At the PBEsol level, cubic titanium nitride fluoride (space group F-43m, no. 216) (at the lattice parameters of HfNF) shows an average nearest-neighbour interatomic distance of 2.209 angstrom and a mean Ti-site bond distance (CN = 8) of 2.209 angstrom.